Simulation summary

Compound, Space group, Case, Functional, Remark, Result
MgO (magnesia), -, "Ga_Mg-V_O pair, ground-state configuration in each charge state", r2SCAN meta-GGA, the supercell may bias an open shell's anisotropy; not checked against measurements, lowest eigenvalue of the elastic dipole tensor in charge state 0 (positive for lattice expansion) 5.0 eV; middle principal value of the elastic dipole tensor Pij at q = 0 (positive = expands the crystal) 8.3 eV; largest eigenvalue of the defect force-dipole tensor at charge 0 (positive when the defect expands the lattice) 8.3 eV
wurtzite ZnO, P63mc, "interstitial Au, in the lowest form on its migration path", HSE06 hybrid DFT, a rival form or path lies close; not checked against measurements, "lowest principal value of the elastic dipole tensor for q = +1, EF = E_VBM (positive = expansive) 18.5 eV; middle principal elastic dipole moment at charge +1, Fermi level at VBM (sign convention: positive expands the crystal) 18.9 eV; largest principal value of the elastic dipole tensor in charge state +1 with the Fermi level at the VBM (positive for lattice expansion) 24.2 eV"
4H-silicon carbide, -, "B_Si-Mg_Si pair, ground-state configuration in each charge state", DD-r2SCAN, the spin is unsure; not checked against measurements, lowest eigenvalue of the elastic dipole tensor in charge state 0 (positive for lattice expansion) -1.0 eV; middle principal value of the elastic dipole tensor Pij at q = 0 (positive = expands the crystal) 1.4 eV; largest eigenvalue of the defect force-dipole tensor at charge 0 (positive when the defect expands the lattice) 3.8 eV
GaP, -, "Tc substituting for Ga, in its lowest form at each charge", r2SCAN meta-GGA, not checked against measurements, "lowest principal value of the elastic dipole tensor for q = -1, EF = E_VBM (positive = expansive) -2.8 eV; middle principal elastic dipole moment at charge -1, Fermi level at VBM (sign convention: positive expands the crystal) -2.8 eV; largest principal value of the elastic dipole tensor in charge state -1 with the Fermi level at the VBM (positive for lattice expansion) 1.7 eV"
diamond cubic Si, Fd-3m, "Au on Si's site next to interstitial Na, in its lowest form at each charge", HSE06 hybrid DFT, the spin is unsure, "lowest principal value of the elastic dipole tensor for q = +1, EF = E_VBM (positive = expansive) 3.6 eV; middle principal elastic dipole moment at charge +1, Fermi level at VBM (sign convention: positive expands the crystal) 10.7 eV; largest principal value of the elastic dipole tensor in charge state +1 with the Fermi level at the VBM (positive for lattice expansion) 16.7 eV"
m-hafnium dioxide, -, "C_O-In_Hf pair, ground-state configuration in each charge state", DD-r2SCAN, the pair may not be bound; not checked against measurements, "lowest principal value of the elastic dipole tensor for q = -3, EF = E_VBM (positive = expansive) 12.2 eV; middle principal elastic dipole moment at charge -3, Fermi level at VBM (sign convention: positive expands the crystal) 17.7 eV; largest principal value of the elastic dipole tensor in charge state -3 with the Fermi level at the VBM (positive for lattice expansion) 30.2 eV"
bixbyite indium sesquioxide, -, "Mo_In-O_i pair, ground-state configuration in each charge state", HSE06 hybrid DFT, not checked against measurements, "lowest principal value of the elastic dipole tensor for q = +1, EF = E_VBM (positive = expansive) -2.2 eV; middle principal elastic dipole moment at charge +1, Fermi level at VBM (sign convention: positive expands the crystal) 3.3 eV; largest principal value of the elastic dipole tensor in charge state +1 with the Fermi level at the VBM (positive for lattice expansion) 6.0 eV"
zinc-blende ZnSe, F-43m, "Li on Zn's site next to N on Se's site, in its lowest form at each charge", HSE06 hybrid DFT, the pair may not be bound; not checked against measurements, "lowest principal value of the elastic dipole tensor for q = -2, EF = E_VBM (positive = expansive) -10.7 eV; middle principal elastic dipole moment at charge -2, Fermi level at VBM (sign convention: positive expands the crystal) -10.7 eV; largest principal value of the elastic dipole tensor in charge state -2 with the Fermi level at the VBM (positive for lattice expansion) -9.2 eV"
monoclinic gallia, -, "Sn_Ga-Zn_Ga pair, ground-state configuration in each charge state", HSE06 hybrid DFT, not checked against measurements, lowest eigenvalue of the elastic dipole tensor in charge state 0 (positive for lattice expansion) 9.8 eV; middle principal value of the elastic dipole tensor Pij at q = 0 (positive = expands the crystal) 11.5 eV; largest eigenvalue of the defect force-dipole tensor at charge 0 (positive when the defect expands the lattice) 12.4 eV
GaAs (gallium(III) arsenide), -, "Ga_As-H_i pair, ground-state configuration in each charge state", HSE06 hybrid DFT, the spin is unsure, "lowest principal value of the elastic dipole tensor for q = +1, EF = E_VBM (positive = expansive) 1.1 eV; middle principal elastic dipole moment at charge +1, Fermi level at VBM (sign convention: positive expands the crystal) 9.5 eV; largest principal value of the elastic dipole tensor in charge state +1 with the Fermi level at the VBM (positive for lattice expansion) 11.1 eV"
zinc-blende ZnS, F-43m, "Na on Zn's site next to interstitial H, in its lowest form at each charge", DD-r2SCAN, not checked against measurements, lowest eigenvalue of the elastic dipole tensor in charge state 0 (positive for lattice expansion) 3.7 eV; middle principal value of the elastic dipole tensor Pij at q = 0 (positive = expands the crystal) 9.7 eV; largest eigenvalue of the defect force-dipole tensor at charge 0 (positive when the defect expands the lattice) 9.7 eV
theta-aluminium oxide, -, "He_i defect, at the lowest point of the migration energy curve", r2SCAN meta-GGA, not checked against measurements, lowest eigenvalue of the elastic dipole tensor in charge state 0 (positive for lattice expansion) 2.7 eV; middle principal value of the elastic dipole tensor Pij at q = 0 (positive = expands the crystal) 5.0 eV; largest eigenvalue of the defect force-dipole tensor at charge 0 (positive when the defect expands the lattice) 7.9 eV
HfZrO4, Pc, "C on O's site next to Ta on Hf's site, an ordered alloy, in its lowest form at each charge", DD-r2SCAN, not checked against measurements, "lowest principal value of the elastic dipole tensor for q = -1, EF = E_VBM (positive = expansive) 0.7 eV; middle principal elastic dipole moment at charge -1, Fermi level at VBM (sign convention: positive expands the crystal) 5.8 eV; largest principal value of the elastic dipole tensor in charge state -1 with the Fermi level at the VBM (positive for lattice expansion) 7.3 eV"
wurtzite GaN, P63mc, "Ca on Ga's site next to interstitial Li, in its lowest form at each charge", HSE06 hybrid DFT, not checked against measurements, "lowest principal value of the elastic dipole tensor for q = +1, EF = E_VBM (positive = expansive) 13.0 eV; middle principal elastic dipole moment at charge +1, Fermi level at VBM (sign convention: positive expands the crystal) 19.3 eV; largest principal value of the elastic dipole tensor in charge state +1 with the Fermi level at the VBM (positive for lattice expansion) 22.5 eV"
α-quartz GeO2, P3121, "interstitial F, in the lowest form on its migration path", GGA-PBEsol, a rival form or path lies close; not checked against measurements, "lowest principal value of the elastic dipole tensor for q = +1, EF = E_VBM (positive = expansive) 0.8 eV; middle principal elastic dipole moment at charge +1, Fermi level at VBM (sign convention: positive expands the crystal) 1.8 eV; largest principal value of the elastic dipole tensor in charge state +1 with the Fermi level at the VBM (positive for lattice expansion) 3.0 eV"
hexagonal lanthanum(III) oxide, -, "Al_La-Zr_La pair, ground-state configuration in each charge state", DD-r2SCAN, not checked against measurements, "lowest principal value of the elastic dipole tensor for q = -1, EF = E_VBM (positive = expansive) -15.6 eV; middle principal elastic dipole moment at charge -1, Fermi level at VBM (sign convention: positive expands the crystal) -8.9 eV; largest principal value of the elastic dipole tensor in charge state -1 with the Fermi level at the VBM (positive for lattice expansion) -1.7 eV"
alpha-quartz silicon dioxide, -, "B_Si-Zr_Si pair, ground-state configuration in each charge state", HSE06 hybrid DFT, the supercell may bias an open shell's anisotropy; not checked against measurements, lowest eigenvalue of the elastic dipole tensor in charge state 0 (positive for lattice expansion) -4.4 eV; middle principal value of the elastic dipole tensor Pij at q = 0 (positive = expands the crystal) 2.7 eV; largest eigenvalue of the defect force-dipole tensor at charge 0 (positive when the defect expands the lattice) 6.4 eV
cubic Y2O3, Ia-3, "interstitial Au, in the lowest form on its migration path", HSE06 hybrid DFT, not checked against measurements, "lowest principal value of the elastic dipole tensor for q = +1, EF = E_VBM (positive = expansive) 7.4 eV; middle principal elastic dipole moment at charge +1, Fermi level at VBM (sign convention: positive expands the crystal) 16.6 eV; largest principal value of the elastic dipole tensor in charge state +1 with the Fermi level at the VBM (positive for lattice expansion) 20.3 eV"
monoclinic zirconium oxide, -, "Si_Zr-Y_Zr pair, ground-state configuration in each charge state", DD-r2SCAN, not checked against measurements, "lowest principal value of the elastic dipole tensor for q = -1, EF = E_VBM (positive = expansive) 5.2 eV; middle principal elastic dipole moment at charge -1, Fermi level at VBM (sign convention: positive expands the crystal) 11.3 eV; largest principal value of the elastic dipole tensor in charge state -1 with the Fermi level at the VBM (positive for lattice expansion) 20.2 eV"
wurtzite beryllia, -, "B_Be-F_O pair, ground-state configuration in each charge state", DD-r2SCAN, not checked against measurements, "lowest principal value of the elastic dipole tensor for q = -1, EF = E_VBM (positive = expansive) 4.1 eV; middle principal elastic dipole moment at charge -1, Fermi level at VBM (sign convention: positive expands the crystal) 18.6 eV; largest principal value of the elastic dipole tensor in charge state -1 with the Fermi level at the VBM (positive for lattice expansion) 24.2 eV"
AlN (aluminum nitride), -, "Ge_Al-Li_Al pair, ground-state configuration in each charge state", HSE06 hybrid DFT, the spin is unsure; not checked against measurements, "lowest principal value of the elastic dipole tensor for q = +1, EF = E_VBM (positive = expansive) 1.9 eV; middle principal elastic dipole moment at charge +1, Fermi level at VBM (sign convention: positive expands the crystal) 5.5 eV; largest principal value of the elastic dipole tensor in charge state +1 with the Fermi level at the VBM (positive for lattice expansion) 10.9 eV"
cubic diamond (carbon), -, "Ge_C-Mg_C pair, ground-state configuration in each charge state", DD-r2SCAN, -, "lowest principal value of the elastic dipole tensor for q = +1, EF = E_VBM (positive = expansive) 19.3 eV; middle principal elastic dipole moment at charge +1, Fermi level at VBM (sign convention: positive expands the crystal) 66.6 eV; largest principal value of the elastic dipole tensor in charge state +1 with the Fermi level at the VBM (positive for lattice expansion) 70.0 eV"
GaSb (gallium antimonide), -, "Ga_Sb defect, ground-state configuration in each charge state", r2SCAN meta-GGA, not checked against measurements, "lowest principal value of the elastic dipole tensor for q = -1, EF = E_VBM (positive = expansive) -7.4 eV; middle principal elastic dipole moment at charge -1, Fermi level at VBM (sign convention: positive expands the crystal) -1.4 eV; largest principal value of the elastic dipole tensor in charge state -1 with the Fermi level at the VBM (positive for lattice expansion) -1.4 eV"
CuAu-I ordered InGaAs2, P-4m2, "S on As's site next to a vacancy of Ga, an ordered alloy, in its lowest form at each charge", DD-r2SCAN, not checked against measurements, lowest eigenvalue of the elastic dipole tensor in charge state 0 (positive for lattice expansion) -8.3 eV; middle principal value of the elastic dipole tensor Pij at q = 0 (positive = expands the crystal) -6.1 eV; largest eigenvalue of the defect force-dipole tensor at charge 0 (positive when the defect expands the lattice) 1.2 eV
InP (indium(III) phosphide), -, "N_P-V_P pair, ground-state configuration in each charge state", r2SCAN meta-GGA, -, "lowest principal value of the elastic dipole tensor for q = +3, EF = E_VBM (positive = expansive) -0.3 eV; middle principal elastic dipole moment at charge +3, Fermi level at VBM (sign convention: positive expands the crystal) 0.4 eV; largest principal value of the elastic dipole tensor in charge state +3 with the Fermi level at the VBM (positive for lattice expansion) 4.2 eV"
CaF2 (calcium fluoride), "Fm-3m, cubic", "La_Ca-H_i pair, ground-state configuration in each charge state", r2SCAN meta-GGA, not checked against measurements, lowest eigenvalue of the elastic dipole tensor in charge state 0 (positive for lattice expansion) 6.2 eV; middle principal value of the elastic dipole tensor Pij at q = 0 (positive = expands the crystal) 7.9 eV; largest eigenvalue of the defect force-dipole tensor at charge 0 (positive when the defect expands the lattice) 7.9 eV